Calculated properties

We ran PET-OMat-S (machine-learned potential) on hexagonal TiCoGe (P6̄2m, no. 189) (-3.6% [112̄0] uniaxial strain, lateral dimensions fixed) and found that its lowest zone-center optical phonon frequency (negative if imaginary) is 26.58 1/cm.

We ran r²SCAN on L10 NiFe (P4/mmm, no. 123) (+3% [100] uniaxial strain, lateral dimensions fixed) and found that its average DOS within approximately ±0.2 eV of the Fermi level is 0.679 states/eV per atom, its average v_F is 4.494 10⁵ m/s, its near-E_F spin polarization is -58.82 % and its maximum site-projected spin moment is 3.009 μ_B. When unstrained Fe0.5Ni0.5 (alloy, Fm-3m) is measured, the ordered moment is 2.54 μB (single crystal, for Fe, 300 K, disordered, neutron scattering).

We ran r²SCAN on orthorhombic BaHN (Cmcm, no. 63) and found that its ⟨ε_∞⟩ is 4.279 and its isotropically averaged refractive index n(λ → ∞) is 2.068.

We ran SOGGA on oP10-chromium tetraboride and found that its ΔE_f is -0.38 eV/atom.

When awaruite (Ni₃Fe) ((001) in-plane biaxial strain of +2.4%) is calculated with HSE12s, the net spin moment is 1.54 μ_B/atom. In experiments on unstrained Ni3Fe (Cu3Au type, Pm-3m), the saturation moment per atom is 1.2 μB (ordered, approximate).

When tetragonal TiNi₂B₂ (I4/mmm, no. 139) is calculated with r²SCAN, the ΔE_f is -0.62 eV/atom.

We ran HSE12s+SOC on hexagonal TaCu (P6̄m2, no. 187) and found that its C13 is 68.50 GPa, its C33 is 269.1 GPa, its C44 is 43.03 GPa, its Poisson's ratio from the Hill-averaged bulk and shear moduli is 0.340, its longitudinal sound speed in the polycrystalline material is 4.160 km s⁻¹ and its transverse sound velocity v_t of the polycrystalline aggregate is 2.049 km s⁻¹.

When tetragonal Co₅Ni (P4/mmm, no. 123) is calculated with r2SCAN-L, the calculated energy band gap is 0.00 eV.